First-principles data

| formula | case | theory | remark | E − E_ZB [meV per atom] |
|---|---|---|---|---|
| NaCl-type CdS | initially in the B1 phase | MACE-MPA-0 (machine-learned potential) | doubtful: it includes the strain energy of another functional's geometry | 133.1 |